- Zr3Co2IrGa3 (P-62m), 193Ir Mössbauer spectrum: DFT-r2SCAN iridium isomer shift referenced to metallic iridium 0.63 mm/s
- cubic Ra2LuIrO6 (Fm-3m, no. 225), 193Ir Mössbauer parameters: DFT-r2SCAN iridium isomer shift referenced to metallic iridium -0.28 mm/s, Mössbauer quadrupole splitting of iridium 0.00 mm/s